PBEsol predicts that CaY2SnO6 (R3) has a lowest q = 0 optical phonon frequency ν_opt (minus sign if imaginary) of 148.0 cm^-1, an average high-frequency dielectric constant of 4.112, a directionally averaged long-wavelength refractive index of 2.028 and a n_e − n_o of -0.058.
r²SCAN predicts that InBa2O3Br (P4/nmm, No. 129) ((001) biaxial strain, ε = -1%) has a computed band gap of 2.56 eV.
MACE-MPA-0 (machine-learned potential) gives MoHf3C4 (Cmmm, No. 65) a polycrystalline shear modulus in the Voigt-Reuss-Hill approximation of 206.9 GPa, a Young's modulus (Voigt–Reuss–Hill average) of 506.4 GPa, a ν (Hill average) of 0.224, a longitudinal sound velocity v_l (polycrystalline) of 7.001 km s⁻¹, a S-wave velocity of the polycrystalline material of 4.177 km s⁻¹ and a Θ_D (elastic) of 603.0 K.
PBEsol gives InAcS2 (P2_1/m, No. 11) a S-wave velocity of the polycrystalline material of 2.218 km s⁻¹ and a Θ_D (elastic) of 251.2 K.
r²SCANh predicts that LaLi3As2 (P-3m1, No. 164) (with the lattice vectors of Li3LaSb2) has a computed smallest direct gap of 1.829 eV.
SevenNet-0 (machine-learned potential) gives Ga3PdSr2 (P-6m2, No. 187) (remark: without LO-TO splitting) a highest optical phonon frequency at Γ of 182 cm^-1.
HISS gives Mn2Y2CSi2 (C2/m, No. 12) (1.5 GPa) a magnetic moment of 1.12 μB per atom.
r²SCAN gives HfTiCu (I4mm) a basal-plane ρλ of 15.53 10⁻¹⁶ Ω m² and a c-axis resistivity scaling figure of merit (ρ_0λ) of 31.89 10⁻¹⁶ Ω m².